Computed values

Calculations on orthorhombic Cs4Au2AsP in Amm2 (-0.8% [100] uniaxial strain) with M06 yield a calculated band gap of 2.07 eV.
With PBEsol+D3(BJ), we obtain for Ba5Bi4 in Cmce a calculated band gap of 0.00 eV.